Simulation summary

formula, space group, case, theory, remark, ω_max(Γ) [1/cm]
cubic TaMnCoAl, "F-43m, No. 216", at 3 GPa, r2SCAN meta-GGA, without LO-TO splitting, 351